Ni₃CuSn₃ (#8) by DFT (PBEsol) → electronic DOS in a window of about ±0.2 eV centered on the Fermi energy 0.527 states/eV per atom
Fe3Si2 (R-3m) by AM05+SOC → electronic DOS in a window of about ±0.2 eV centered on the Fermi energy 0.763 states/eV per atom, highest spin magnetic moment among all atomic sites 1.565 Bohr magnetons, maximum absolute m_orb over all atomic sites 0.048 Bohr magnetons
TiNb₂Cu (#99) by PBEsol+SOC → electronic DOS in a window of about ±0.2 eV centered on the Fermi energy 0.973 states/eV per atom, mean magnitude of the group velocity on the Fermi surface 3.274 10⁵ m/s
Ru₇Co (#225), biaxially strained by +0.8% in the (001) plane by DFT (PBEsol) → electronic DOS in a window of about ±0.2 eV centered on the Fermi energy 1.068 states/eV per atom, strain-induced change in total energy 2.894 meV atom⁻¹, average of the two in-plane principal stresses (tension taken as positive) 4.312 GPa
Sr (Im-3m) by WC → electronic DOS in a window of about ±0.2 eV centered on the Fermi energy 1.397 states/eV per atom, mean magnitude of the group velocity on the Fermi surface 2.581 10⁵ m/s
Ga₂AlN₂As (#156), same cell size and shape as Ga₂AlN₂P by TM → electronic DOS in a window of about ±0.2 eV centered on the Fermi energy 0.168 states/eV per atom
Hf₂Zr₂NbN₅ (#166), same cell size and shape as Hf₂Ti₂NbN₅ by HISS (remark: doubtful) → electronic DOS in a window of about ±0.2 eV centered on the Fermi energy 0.234 states/eV per atom
SrPd2Si2 (P4/nmm), +3.38% shear strain between [001] and [110] by r2SCAN+D3(BJ)-ATM → electronic DOS in a window of about ±0.2 eV centered on the Fermi energy 0.425 states/eV per atom, strain-induced change in total energy 3.864 meV atom⁻¹, shear stress component 2.014 GPa